{"compound": "trigonal TiMnTe4", "space_group": "P-3m1", "system": "neutral Ti(Te) defect (next to 3 Mn), 24-site supercell", "method": "DFT (LDA)", "remark": "doubtful", "density of states within about 0.4 eV of the Fermi level [states/eV per atom]": 0.686, "spin polarisation near the Fermi level [%]": -10.48, "net spin moment of the cell [μB]": 9.995, "largest spin moment on one atom [μB]": 3.115}
{"compound": "monoclinic InB4Sb5", "space_group": "Cm", "system": "neutral Va(B) defect (site 2 of 2), 30-site supercell", "method": "DFT (LDA)", "density of states within about 0.4 eV of the Fermi level [states/eV per atom]": 0.205}
{"compound": "L12 AuCu3", "space_group": "Pm-3m", "system": "Be(Cu) defect, substitution level 1/24", "method": "DFT (r2SCAN)", "remark": "doubtful", "density of states within about 0.4 eV of the Fermi level [states/eV per atom]": 0.291}
{"compound": "Y2ZrIr3", "space_group": "P63/mmc", "method": "DFT (LDA)", "density of states within about 0.4 eV of the Fermi level [states/eV per atom]": 0.622}
{"compound": "monoclinic Pd14PtAu18", "space_group": "C2/m", "method": "DFT (r2SCAN)", "density of states within about 0.4 eV of the Fermi level [states/eV per atom]": 0.677}
{"compound": "monoclinic Ga3AlN3As", "space_group": "Pm", "system": "In(Ga) defect (site 4 of 6), substitution level 1/12", "method": "DFT-PBEsol", "density of states within about 0.4 eV of the Fermi level [states/eV per atom]": 0.057}
{"compound": "tetragonal TaNi9Si2", "space_group": "P4/mmm", "system": "neutral Va(Ta) defect, 48-site supercell", "method": "DFT (r2SCAN)", "density of states within about 0.4 eV of the Fermi level [states/eV per atom]": 0.653}
{"compound": "triclinic Hf2NbWC4", "space_group": "P-1", "method": "BEEF-vdW", "density of states within about 0.4 eV of the Fermi level [states/eV per atom]": 0.320}
{"compound": "La4SnSb2", "space_group": "I-42d", "system": "neutral Sb vacancy, 28-atom cell", "method": "DFT-PBEsol", "density of states within about 0.4 eV of the Fermi level [states/eV per atom]": 0.982}
{"compound": "tetragonal Y8Si5As", "space_group": "I-4", "system": "neutral Va(Y) defect (site 1 of 2), 28-site supercell", "method": "OFR2", "density of states within about 0.4 eV of the Fermi level [states/eV per atom]": 0.374}
{"compound": "tetragonal IrRu8", "space_group": "I4/mmm", "method": "DFT (r2SCAN)", "density of states within about 0.4 eV of the Fermi level [states/eV per atom]": 1.000}
{"compound": "rhombohedral LaAu4ZnAl2", "space_group": "R-3m", "system": "Sn(Zn) defect, substitution level 1/4", "method": "hybrid DFT (HSE06)", "density of states within about 0.4 eV of the Fermi level [states/eV per atom]": 0.359}
{"compound": "monoclinic Hf4Ta4Ga3Si", "space_group": "P2", "method": "HISS", "density of states within about 0.4 eV of the Fermi level [states/eV per atom]": 0.335}
{"compound": "NiCu6Al", "space_group": "P4/mmm", "system": "Au substituting for Cu (next to 2 Al, 8 Cu and 2 Ni), 1 in 24", "method": "DFT (r2SCAN)", "density of states within about 0.4 eV of the Fermi level [states/eV per atom]": 0.366}
{"compound": "InCu3O2", "space_group": "Ibam", "method": "MS-PBEl", "density of states within about 0.4 eV of the Fermi level [states/eV per atom]": 0.141}
{"compound": "Ti4Fe4Co15Au", "space_group": "R3m", "method": "DFT (r2SCAN)", "remark": "doubtful", "density of states within about 0.4 eV of the Fermi level [states/eV per atom]": 0.990, "spin polarisation near the Fermi level [%]": -55.67, "largest spin moment on one atom [μB]": 3.146}